Calculated properties

compound, space group, theory, remark, result
orthorhombic Pd₉AlIn₂, No. 71, r2SCAN, -, mean Al–neighbor distance (12 nearest neighbors) 2.761 Å
LuNbSe4, C2/c, LAK, doubtful: it includes the strain energy of another functional's geometry, formation energy per atom -1.14 eV atom⁻¹